Formula, Symmetry, System, Functional, Electron affinity χ [eV]
CdMgSSe(11-20), P3m1, t_film = 12.5 Å, RPBE+D3, 3.84